DFT-HSE06 gives Mg(NH3)2Cl2 [C2/m, monoclinic] a calculated least direct gap of 6.37 eV and a calculated band gap with spin-orbit coupling of 6.37 eV.
DFT-HSE06 gives Sr2GaO3Br [P4/nmm] a calculated least direct gap of 4.49 eV and a calculated band gap with spin-orbit coupling of 4.09 eV.
r²SCAN+rVV10 gives C17H17I2N2P [P-1] a calculated least direct gap of 2.96 eV and a calculated band gap with spin-orbit coupling of 2.72 eV.
DFT-HSE06 gives Na3AsS3 [P213, cubic] a calculated least direct gap of 3.52 eV and a calculated band gap with spin-orbit coupling of 3.41 eV.
DFT-HSE06 gives Ba2PdBr6 [P21/c, monoclinic] a calculated least direct gap of 2.33 eV and a calculated band gap with spin-orbit coupling of 2.30 eV.
r²SCAN+rVV10 gives K2CdGeSe4 [I-42m, tetragonal] a calculated least direct gap of 2.18 eV.
DFT-HSE06 predicts that Be(NH3)4Cl2 [Pna21, orthorhombic] has a calculated least direct gap of 6.32 eV and a calculated band gap with spin-orbit coupling of 6.29 eV.
DFT-HSE06 gives tetragonal K2ReCl6 [P4/mnc, tetragonal] a calculated least direct gap of 2.99 eV.